Compound  Symmetry  Case  Functional  Remark  Result
HfSiO4  I4_1/amd, No. 141  B on the Si site complexed with a vacancy on the O sublattice, most favourable atomic arrangement for each defect charge  HSEsol  not checked against measurements  relaxation volume (charge 0) -5.1 Å³
ordered Hf0.5Zr0.5O2  P2_1, No. 4  As at an interstitial site, ordered alloy, under the most favorable growth conditions for the defect, Δμ_As = 0 eV relative to the elemental phase  r2SCAN with HSE06 band edges  a lower state may be missing; an unsure finite-size correction; not checked against measurements  formation energy with Fermi level at valence band top (charge +5) -6.25 eV; formation energy with Fermi level at valence band top (charge +4) -3.44 eV
aqueous SiH2(NH2)-NHSiH3 + HF2⁻ reaction (Si–N cleavage, cluster model of hydrogen-rich nitride or polysilazane)  -  3 additional explicit water molecules, 1 M etchant, associative mechanism  ωB97M-V/C-PCM//B3LYP-D4  this method missed its lab check; the change with temperature is unreliable; probably overstates the barrier, as another protonated group would leave first; ωB97M-V's Si-N barriers are far below those from measured etch rates  log10 of the Eyring rate per bond in s⁻¹ (80 °C, 1 mol/L of etchant) 3.8
SiH(CH3)2* → SiHCH3* + CH3* on Ir(111)  -  -  rev-vdW-DF2  this method missed its lab check; the path may rise further; only an estimate, as no saddle converged; a reactant or product has no intact minimum; further bonds break past the saddle  activation barrier from the adsorbed reactant 0.10 eV
amorphous InGaZnO4  -  O atom (bonded to 2 Ga and 1 Zn; to 1 Ga and 3 Zn without the defect; 3.95 Å from the defect) at an O vacancy (charge +2; the missing O was bonded to 1 In, 1 Ga and 1 Zn; nearest metals In at 2.1 Å, Zn at 2.2 Å, Ga at 2.4 Å, Zn at 2.9 Å and Zn at 3.0 Å)  HSE06 on r2SCAN geometries  such values missed their lab check; a learned potential made the glass  quadrupole coupling C_Q of ¹⁷O 4.26 MHz
monoclinic HfO2  -  C on the O site, on O bonded to 4 Hf at 2.20 Å on average, magnetization 1 μB per cell at charge -1 and 0 μB per cell at charge -2  hybrid DFT (HSE06)  one charge is never the lowest (negative U)  mass-weighted displacement ΔQ between the charge states (-1/-2) 2.46 amu^½ Å; largest displacement of an atom between the charge states (-1/-2) 0.10 Å
PhSH adsorbed on bare θ-TaN(0001), ending in Ta  -  coverage 1.12 per nm², reacted: split into C6H5S (on Ta) and H (on Ta), 1 S-H bond opened  r2SCAN+rVV10  this method missed its lab check; the surface is metastable, as it has a lower form; other products may be lower  reactive adsorption energy from the gas (negative if exothermic) -7.92 eV
RuSi  Pm-3m, No. 221  Ru interstitial  DFT (r2SCAN)  a host atom left its site as it relaxed  relaxation volume (216-site supercell) 28.8 Å³; distance from the defect atom to the nearest Si atom 2.17 Å; Bader charge of the Ru defect atom -1.20 e
gas-phase dissociative electron attachment e⁻ + SnMe2(vinyl) → SnMe(vinyl) + CH3⁻  -  -  ωB97M-V//ωB97X-D3(BJ)  not checked against measurements  thermochemical threshold energy at 0 K 1.54 eV
W  Im-3m, No. 229  pure shear stress on the (110) plane in the [1-11] direction  DFT (r2SCAN)  -  distance between the W-W neighbours that the load stretches most (at 17.5% shear strain) 3.425 Å; distance between the W-W neighbours that the load stretches most (at 21% shear strain) 3.492 Å
InAs  F-43m, No. 216  interstitial He atom at a coherent twin interface on the (111) plane, rotational twin, defect charge q = 0  PBEsol on r2SCAN geometries  not checked against measurements  segregation energy (on the lowest site in the fault, negative if bound) -0.160 eV
In-Ga-O in the amorphous phase (In:Ga at. ratio 3:1)  -  In atom (bonded to 5 O; 2.60 Å from the defect) at interstitial H (charge -1; as a hydroxyl; nearest metals In at 2.4 Å, In at 2.5 Å, In at 2.6 Å, Ga at 2.9 Å and In at 2.9 Å)  HSE06 on r2SCAN geometries  such values missed their lab check, which had only other elements; a learned potential made the glass; it may ionize in a larger cell; metals trap two of the electrons, and in HSE06 such forms are almost never as stable as charge +1  quadrupole coupling C_Q of ¹¹⁵In -193 MHz
monoclinic As2Se3  -  Sn on the Se site, 4e position, CN = 2 (As), average neighbour distance 2.41 Å  r2SCAN+rVV10  -  unpaired electrons (charge +2) 0.0; unpaired electrons (charge +1) 1; unpaired electrons (charge 0) 0.0; unpaired electrons (charge -1) 1; unpaired electrons (charge -2) 0.0; local moment on the Sn atom (charge +1, in its PAW sphere) 0.17 μB
La-doped polar orthorhombic Hf0.5Zr0.5O2 (Pca2₁) with La on 6.25% of cation sites and charge-compensating vacancies on 1.56% of O sites  -  ε = +3% (biaxial), (001) film, Hf15Zr15La2O63 SQS supercell, uniform P reversal, oxygen moving across the cation planes via a Pbcm structure  r2SCAN+rVV10  not checked against measurements  switching barrier 153.3 meV per formula unit; energy of the reversed state relative to the start, with the dopants left in place 8.9 meV per formula unit; spontaneous polarization (half the charge switched along c) 72.1 μC/cm²
HF-mediated Si–N bond breaking with H3O⁺ participation in the SiF3-NHSiH3 cluster model of SiN_x in aqueous media  -  associative reaction path, 1 M etchant as a preformed complex, 3 added explicit waters  PBE0-D3(BJ)/SMD//B3LYP-D4  this method missed its lab check; no saddle was found, so a constrained structure stands in for it  Gibbs energy of the third transition state relative to the separated reactants (Si-N breaks, 25 °C) 19.1 kJ/mol
Ba-substituted perovskite SrTiO3 (4 Ba on Sr sites per 8 formula units)  -  one quasi-random cell, (111) film at +2% biaxial strain, space group Cc, pseudocubic axes a ≤ b ≤ c, single domain at 0 K and fixed strain  r2SCAN+rVV10 with PBEsol's Born charges and ε∞  this method missed its lab check; for one orientation of the dopants; the cell is polar, so this may be a frozen ferroelectric's response; omits the quantum motion that keeps real SrTiO3 non-polar  lowest principal static permittivity 32.8; middle principal static permittivity 56.7; highest principal static permittivity 80.2
Pca2₁ Hf0.5Zr0.5O2:N (6.25% anion-site substitution, 3.12% of O sites vacant for charge compensation)  -  σ = 0, Hf16Zr16O58N4 SQS (one configuration), monodomain, direction 1 = longest axis, direction 3 = +P defined from the fluorite structure  DFT (LDA)  not checked against measurements; the polar phase is strongly distorted  elastic constant C11 291 GPa; elastic constant C22 438 GPa; elastic constant C33 404 GPa; elastic constant C23 148 GPa; elastic constant C13 79 GPa; elastic constant C12 151 GPa
gas-phase reaction Y(dmae)3 → Y(dmae)2 + dmae  -  dmae: 2-dimethylaminoethoxo  ωB97M(2)//PBE0-D3(BJ)  not checked against measurements; the functionals disagree widely  bond dissociation enthalpy at 298 K 535.2 kJ/mol
clean Si(001)-(2×1)  -  reaction NH3(g) → NH2* + H* (dissociative adsorption) at neighbouring atoms of two dimers in one row (bare Si and bare Si), 2.36 nm² surface cell  RPBE//r2SCAN+rVV10  not checked against measurements  adsorption energy before reaction (negative if bound) -1.09 eV
Ga dangling bond (backed by two As and one O) with added F near the interface of Al2O3 on cation-terminated In0.5Ga0.5As(001)  -  depth 0.4 Å in In0.5Ga0.5As from interface 1, upper cation-terminated In0.5Ga0.5As(001)/Al2O3 interface  hybrid DFT (HSE06)  one site in one model; the site was built around H, so may be tight; a lower structure may be missing; not checked against measurements  passivation reaction energy (negative if exothermic) exchanging atoms with F2 molecules (Fermi level at mid-gap of In0.5Ga0.5As) -3.87 eV; passivation reaction energy (negative if exothermic) from HF, releasing 1/2 H2 (Fermi level at mid-gap of In0.5Ga0.5As) -0.97 eV
Pt2Al3  P-3m1, No. 164  V_PtV_Al  RPBE  the same calculation in r2SCAN missed its lab check on diffusion in compounds; a lower path may exist  migration barrier (in the basal plane) 1.40 eV; activation energy of diffusion, formation plus migration (in the basal plane, stoichiometric crystal at 300 °C) 3.86 eV; migration barrier (along c) 2.10 eV; activation energy of diffusion, formation plus migration (along c, stoichiometric crystal at 300 °C) 4.56 eV
SiH4* + Cl* → SiH3* + HCl* step on the (0001) surface of Ti5Si3 with mixed Si/Ti termination  -  -  harmonic transition-state theory on RPBE//rev-vdW-DF2  the program warned about an electronic state  log10 of the backward rate constant in s⁻¹ (300 °C, per site at unit coverages) 8.5
the reaction CH2OH* → HCHO* + H* on N/Ti-terminated TiN(100)  -  -  rev-vdW-DF2  this method missed its lab check  activation barrier from the adsorbed reactant 0.64 eV
monoclinic ZrO2  P21/c  Sn on Zr's site, charge +1, spin 1/2, about C1 symmetry, nucleus: O with 3 Zr at 2.04 to 2.18 Å, 2.87 Å from the atom with the most spin  hybrid DFT (HSE06)  -  net p spin on the atom (in its PAW sphere) 0.035 electrons
a-SiO2 (4.1 OH/nm²)  -  band of the skeletal bend at CH bonded to two C (the 2nd highest in wavenumber of 3 such; one mode per cell) at the reacting site after the step O-H* + SiPh(OMe)3 → O-SiPh(OMe)2* + MeOH, cell area 1.5 nm²  DFT (PBEsol)  not checked against measurements; one small patch, and a learned potential made the glass; the product may have lower forms  infrared intensity (per cell, field normal to the surface) 0.3 km/mol
surface reaction MoF6(ads) + SiH3(ads) → MoF5(ads) + SiH3F(ads) on Si-terminated Mo3Si(110)  -  -  rev-vdW-DF2  this method missed its lab check; DFT didn't follow the whole path; further bonds break past the saddle  activation barrier from the separately adsorbed reactants 0.51 eV
LaRuSi  P4/nmm, No. 129  r2SCAN-relaxed structure  PBEsol + Boltzmann transport with a constant mean free path  the same calculation in r2SCAN missed its lab check; a component's sign depends on the scattering that is assumed  ordinary weak-field Hall coefficient at 295 K (negative if electron-like) (field along a) 0.428 ×10⁻¹⁰ m³/C; ordinary weak-field Hall coefficient at 295 K (negative if electron-like) (field along c) 2.90 ×10⁻¹⁰ m³/C; ordinary weak-field Hall coefficient at 295 K (negative if electron-like) (averaged over directions) 1.25 ×10⁻¹⁰ m³/C
amorphous indium gallium zinc oxide with an atomic ratio of In:Ga:Zn = 1:2:1  -  In atom (bonded to 6 O; 3.81 Å from the defect) at an O vacancy holding one H (charge +1; as H on metal; the missing O was bonded to 1 In, 2 Ga and 1 Zn; nearest metals Ga at 1.8 Å, In at 2.0 Å, Ga at 2.5 Å, Zn at 2.6 Å and Ga at 3.7 Å)  HSE06 on r2SCAN geometries  such values missed their lab check, which had only other elements; a learned potential made the glass  quadrupole coupling C_Q of ¹¹⁵In -118 MHz
gas-phase dissociative ionization e⁻ + AlMe(OH)2 → Al(OH)2⁺ + CH3 + 2 e⁻  -  -  CCSD(T)//ωB97X-D3(BJ)  not checked against measurements; a structure keeps a stray imaginary mode  thermochemical threshold energy at 0 K 10.84 eV
electron-impact fragmentation of BCl2(NSi2H6) gas into the cation BCl(NSi2H6)⁺ and the atomic anion Cl⁻  -  -  r2SCAN-D4//ωB97X-D3(BJ)  not checked against measurements  thermochemical threshold energy at 0 K 7.76 eV
appearance of O⁺ from gaseous TeO(OH) under electron impact (co-products: Te(OH) + 2 e⁻)  -  -  ωB97M-V//ωB97X-D3(BJ)  not checked against measurements  thermochemical threshold energy at 0 K 17.48 eV
Σ19 (532)[-111] symmetric tilt grain boundary in fcc Rh  -  -  RPBE  not checked against measurements  work of separation 3.08 J/m²